Calculated properties

Q: What does r2SCAN+rVV10 give for tetragonal CoSn2(101) on top of cubic TiRe(100)?
A: The interface separation energy is 3.51 J m⁻², the shortest film–substrate distance is 2.43 Å and the work function of CoSn2 minus that of TiRe is -0.246 eV.

Task: estimate the DFT-r2SCAN result for the Cu(Li) alloy at 650 K.
Answer: free energy of solute segregation to grain boundaries -0.238 eV, solute segregation energy at the strongest trapping site -0.238 eV and ΔV per solute atom 0.374 Å^3

Task: estimate the r2SCAN+rVV10 result for tetragonal CaGeN2(001) on top of tetragonal CaZnF4(001), lattice match 2.
Answer: interface separation energy 2.04 J m⁻², shortest film–substrate distance 1.92 Å and dipole-induced potential shift at the interface -0.983 eV

Task: estimate the r2SCAN+rVV10 result for tetragonal TlInSe2(110) on top of cubic BAs(111)A, lattice match 2.
Answer: interface separation energy 0.600 J m⁻², shortest film–substrate distance 2.04 Å and dipole-induced potential shift at the interface -1.58 eV

Q: What does r2SCAN+rVV10 give for cubic Pd(100) on top of cubic BN(110) (remark: this method failed a lab check: work of separation)?
A: The interface separation energy is 1.89 J m⁻².

Q: What does r2SCAN+rVV10 give for tetragonal HgCdTe2(100) [zincblende (110)] on top of tetragonal Ca4As2O(001), lattice match 2?
A: The interface separation energy is 0.622 J m⁻², the shortest film–substrate distance is 2.74 Å and the dipole-induced potential shift at the interface is 1.60 eV.

Q: What does DFT-r2SCAN give for the La/ZnSe(001) contact?
A: The interface energy E_int is -4.47 J m⁻².

Q: What does r2SCAN+rVV10 with HSE06 band edges give for hexagonal Ti(0001) deposited on orthorhombic YF3(010) (remark: this method failed a lab check: a barrier's change between two metals on one substrate)?
A: The Schottky barrier height for electrons is 2.96 eV and the Schottky barrier height for holes is 7.35 eV.